Calculated properties

Task: estimate the OFR2 result for Al2Y (space group I4/mmm, No. 139) (on the lattice of Mg2Y).
Answer: N(E) within ~0.2 eV of EF 0.884 states/eV per atom and mean magnitude of the group velocity on the Fermi surface 5.122 10⁵ m/s

Q: What does r2SCAN give for Ni3In2Se2 (space group R-3m, No. 166) (at 16 GPa)?
A: The N(E) within ~0.2 eV of EF is 0.448 states/eV per atom.

Q: What does vdW-DF-cx give for Cu3Sb (space group I4/mmm) (on the lattice of Ni3Sb)?
A: The N(E) within ~0.2 eV of EF is 0.347 states/eV per atom and the mean magnitude of the group velocity on the Fermi surface is 8.529 10⁵ m/s.

Task: estimate the PBEsol result for W2V2CN3 (space group Pm, No. 6).
Answer: N(E) within ~0.2 eV of EF 0.490 states/eV per atom, shear modulus (VRH average) 126.3 GPa, Young's modulus (Voigt–Reuss–Hill average) 336.4 GPa, ν_VRH 0.332, isotropic aggregate VP 6.570 km s⁻¹ and polycrystalline shear wave velocity 3.298 km s⁻¹